Simulation summary

BiSb3Se6 (R3m) / LAK (remark: doubtful: it includes the strain energy of another functional's geometry) / E_form: -0.17 eV/atom